First-principles data

formula & space group & method & max. atomic spin moment m$_s$ [Bohr magnetons] \\
\hline
cubic AlV$_4$Se$_8$ & F-43m & HSE06 & 1.547 \\